Calculated properties

Zr-Rh-Cu-In compound ZrRhCuIn [F-43m], (110)-oriented surface, 6.8 Å slab; HSE06 hybrid DFT; density of states within about 0.2 eV of the Fermi level: 0.453 states/eV per atom
francium lutetium sulfide FrLuS2 [R-3m], (11-20)-oriented surface, 7.9 Å slab; DFT (PBEsol); surface energy: 0.51 J/m2
scandium zinc sulfide Sc4ZnS2 [P21/m], P-for-S substitution, on 1 of 8 sublattice sites; PET-MAD-S 1.6 (machine-learned potential); substitution energy: 1.00 eV
titanium palladium germanide TiPdGe [P-6m2], (11-20)-oriented surface, 4.3 Å slab; DFT-LDA; density of states within about 0.2 eV of the Fermi level: 1.108 states/eV per atom
ordered In0.625Ga0.375As [Pmm2], S-for-As substitution (site 1 of 6), on 1 of 16 sublattice sites; HSE06 hybrid DFT; calculated widest gap near the Fermi level: 0.438 eV; calculated gap between filled and empty levels: 0.000 eV
InAl3Ge4O14 [R-3m]; r2SCAN meta-GGA (remark: doubtful: the cell and its end members may not have kept one structure); energy of mixing from In2Ge2O7 and Al2Ge2O7 in the Fd-3m structure: -0.965 meV/atom
Au-Ag-Zn compound Au2Ag5Zn4 [C2/m], Ni-for-Zn substitution (next to 7 Ag, 2 Au and 3 Zn), on 1 of 12 sublattice sites; HSE06 hybrid DFT; substitution energy: 0.71 eV
La-Pt-Zn compound La2Pt6Zn, thin (0001)-oriented layer, ~12 Å thick, indexed on the ordered crystal's axes, outermost Pt replaced by Pd; HSE06 hybrid DFT; calculated band gap: 0.00 eV
TiZrHfS3Se3 [R3]; rev-vdW-DF2; formation energy: -1.45 eV/atom
Ti-Ni-Pt-Al compound Ti2NiPtAl10 [I4/mmm]; PET-OMat-S (machine-learned potential); formation energy: -0.48 eV/atom
potassium zinc phosphide KZnP [P63/mmc], (11-20)-oriented surface, 8.1 Å slab; r2SCAN meta-GGA; electron affinity: 2.12 eV
Gd2Ge2O7 [C2/m], (110)-oriented surface, 5.5 Å slab; HSEsol; largest spin moment on one atom: 6.901 μB